{"compound": "AgSe", "space_group": "C2/m", "method": "rVV10", "ρ [g/cm3]": 6.803, "average nearest-neighbor distance ⟨dNN⟩ [Å]": 2.604, "lattice constant a [Å]": 7.422, "b [Å]": 3.889, "length of lattice vector c [Å]": 6.843, "β (conventional cell) [°]": 112.6}
{"compound": "Ge2Sc2S2Te3", "space_group": "R3m", "method": "r²SCAN+rVV10", "ρ [g/cm3]": 4.994, "average nearest-neighbor distance ⟨dNN⟩ [Å]": 2.705, "lattice constant a [Å]": 4.096, "length of lattice vector c [Å]": 46.83, "mean first-shell distance ⟨R⟩ for the Sc site [Å]": 2.761}
{"compound": "V4CN", "space_group": "C2/m", "method": "r²SCAN", "ρ [g/cm3]": 6.012, "average nearest-neighbor distance ⟨dNN⟩ [Å]": 1.999, "lattice constant a [Å]": 10.19, "b [Å]": 2.869, "length of lattice vector c [Å]": 4.970, "β (conventional cell) [°]": 119.2}
{"compound": "Hf2ZrSSe5", "space_group": "Cm", "method": "HSE06+D3", "ρ [g/cm3]": 6.399, "average nearest-neighbor distance ⟨dNN⟩ [Å]": 2.603, "lattice constant a [Å]": 6.456, "b [Å]": 11.18, "length of lattice vector c [Å]": 6.295, "β (conventional cell) [°]": 90.06}
{"compound": "WZrGe2", "space_group": "P-6m2", "method": "r²SCAN", "ρ [g/cm3]": 9.986, "average nearest-neighbor distance ⟨dNN⟩ [Å]": 2.678, "lattice constant a [Å]": 3.139, "length of lattice vector c [Å]": 8.193, "average distance from the Zr site to its 12 nearest neighbors [Å]": 2.996}
{"compound": "Ta4CuAgAl6", "space_group": "C2/m", "method": "r²SCAN", "ρ [g/cm3]": 9.227, "average nearest-neighbor distance ⟨dNN⟩ [Å]": 2.758, "lattice constant a [Å]": 7.841, "b [Å]": 7.849, "length of lattice vector c [Å]": 6.484, "β (conventional cell) [°]": 107.6}
{"compound": "TiRuSi2", "space_group": "Pmn21", "method": "r²SCAN", "ρ [g/cm3]": 6.168, "average nearest-neighbor distance ⟨dNN⟩ [Å]": 2.454, "lattice constant a [Å]": 3.814, "b [Å]": 6.008, "length of lattice vector c [Å]": 4.820, "average distance from the Ru site to its 7 nearest neighbors [Å]": 2.483}
{"compound": "Rb4Na2PAs", "space_group": "P-6m2", "method": "r²SCAN", "ρ [g/cm3]": 2.936, "average nearest-neighbor distance ⟨dNN⟩ [Å]": 3.344, "lattice constant a [Å]": 5.364, "length of lattice vector c [Å]": 11.21, "average distance from the Rb site to its 11 nearest neighbors [Å]": 3.634}
{"compound": "Pd2Ni4ZnCd5", "space_group": "I4/mmm", "method": "r²SCAN", "ρ [g/cm3]": 9.975, "average nearest-neighbor distance ⟨dNN⟩ [Å]": 2.660, "lattice constant a [Å]": 4.172, "length of lattice vector c [Å]": 20.57, "mean interatomic distance between zinc and its 13 nearest neighbouring atoms [Å]": 2.740, "mean interatomic distance between cadmium and its 13 nearest neighbouring atoms [Å]": 2.836}
{"compound": "In2S", "space_group": "C2/m", "method": "GGA-PBEsol", "ρ [g/cm3]": 5.823, "average nearest-neighbor distance ⟨dNN⟩ [Å]": 2.669, "lattice constant a [Å]": 13.00, "b [Å]": 3.844, "length of lattice vector c [Å]": 6.129, "β (conventional cell) [°]": 103.0, "lab value": "In2S (phase not stated): density = 5.87 g/cm³"}
{"compound": "Mo3Cu", "space_group": "Cmmm", "method": "r²SCAN", "ρ [g/cm3]": 9.905, "average nearest-neighbor distance ⟨dNN⟩ [Å]": 2.637, "lattice constant a [Å]": 3.199, "b [Å]": 4.269, "length of lattice vector c [Å]": 8.628, "average distance from the Cu site to its 14 nearest neighbors [Å]": 2.822}
{"compound": "ordered Ba0.5Sr0.5Au2", "space_group": "Immm", "method": "r²SCAN", "ρ [g/cm3]": 10.40, "average nearest-neighbor distance ⟨dNN⟩ [Å]": 2.975, "lattice constant a [Å]": 4.749, "b [Å]": 8.143, "length of lattice vector c [Å]": 8.365, "average distance from the Au site to its 3 nearest neighbors [Å]": 2.768}
{"compound": "NaAlSi", "space_group": "P-6m2", "method": "r²SCAN", "ρ [g/cm3]": 1.805, "average nearest-neighbor distance ⟨dNN⟩ [Å]": 2.734, "lattice constant a [Å]": 4.167, "length of lattice vector c [Å]": 4.776, "average distance from the Na site to its 18 nearest neighbors [Å]": 3.649}
{"compound": "IrO2", "space_group": "Pa-3", "method": "r²SCAN", "ρ [g/cm3]": 12.81, "average nearest-neighbor distance ⟨dNN⟩ [Å]": 1.997, "lattice constant a [Å]": 4.881, "average distance from the Ir site to its 6 nearest neighbors [Å]": 1.997, "lab value": "IrO2 (P42/mnm): density = 11.7 g/cm³"}
{"compound": "CsCuTe", "space_group": "P-6m2", "method": "r²SCAN", "ρ [g/cm3]": 5.328, "average nearest-neighbor distance ⟨dNN⟩ [Å]": 3.022, "lattice constant a [Å]": 4.485, "length of lattice vector c [Å]": 5.799, "average distance from the Cs site to its 12 nearest neighbors [Å]": 3.887}
{"compound": "Pb2MgSnTe4", "space_group": "R3m", "method": "GGA-PBEsol", "ρ [g/cm3]": 7.151, "average nearest-neighbor distance ⟨dNN⟩ [Å]": 3.107, "lattice constant a [Å]": 4.443, "length of lattice vector c [Å]": 43.51, "average distance from the Mg site to its 6 nearest neighbors [Å]": 3.010}
{"compound": "TiZrMoIr", "space_group": "F-43m", "method": "r²SCAN", "ρ [g/cm3]": 10.77, "average nearest-neighbor distance ⟨dNN⟩ [Å]": 2.776, "lattice constant a [Å]": 6.412, "average distance from the Zr site to its 8 nearest neighbors [Å]": 2.776}
{"compound": "LuInSe2", "space_group": "R-3m", "method": "GGA-PBEsol", "ρ [g/cm3]": 7.082, "average nearest-neighbor distance ⟨dNN⟩ [Å]": 2.898, "lattice constant a [Å]": 3.986, "length of lattice vector c [Å]": 22.88, "average distance from the Lu site to its 6 nearest neighbors [Å]": 2.797}
{"compound": "ordered Ba0.25Ca0.75Ge2", "space_group": "R32", "method": "r²SCAN", "ρ [g/cm3]": 4.694, "average nearest-neighbor distance ⟨dNN⟩ [Å]": 2.712, "lattice constant a [Å]": 9.538, "length of lattice vector c [Å]": 11.29, "average distance from the Ge site to its 3 nearest neighbors [Å]": 2.491}
{"compound": "Ru3Si", "space_group": "Fm-3m", "method": "r²SCAN", "ρ [g/cm3]": 10.16, "average nearest-neighbor distance ⟨dNN⟩ [Å]": 2.601, "lattice constant a [Å]": 6.006, "average distance from the Ru site to its 8 nearest neighbors [Å]": 2.601}
{"compound": "Li2AgAuSnS4", "space_group": "I222", "method": "r²SCAN", "ρ [g/cm3]": 4.763, "average nearest-neighbor distance ⟨dNN⟩ [Å]": 2.489, "lattice constant a [Å]": 5.993, "b [Å]": 6.280, "length of lattice vector c [Å]": 10.48, "average distance from the Sn site to its 4 nearest neighbors [Å]": 2.418}
{"compound": "Mg2ZnCd3Se2Te4", "space_group": "C2", "method": "r²SCAN", "ρ [g/cm3]": 4.971, "average nearest-neighbor distance ⟨dNN⟩ [Å]": 2.657, "lattice constant a [Å]": 6.319, "b [Å]": 18.73, "length of lattice vector c [Å]": 6.320, "β (conventional cell) [°]": 90.06}
{"compound": "Tl2LiAgThO4", "space_group": "Cm", "method": "HSE", "ρ [g/cm3]": 7.316, "average nearest-neighbor distance ⟨dNN⟩ [Å]": 2.082, "lattice constant a [Å]": 12.32, "b [Å]": 3.725, "length of lattice vector c [Å]": 9.215, "β (conventional cell) [°]": 118.4}
{"compound": "Cu2MgSiS2Te2", "space_group": "Fmm2", "method": "HSE", "ρ [g/cm3]": 4.493, "average nearest-neighbor distance ⟨dNN⟩ [Å]": 2.342, "lattice constant a [Å]": 8.128, "b [Å]": 8.238, "length of lattice vector c [Å]": 11.01, "mean interatomic distance between sulfur and its 4 nearest neighbouring atoms [Å]": 2.354}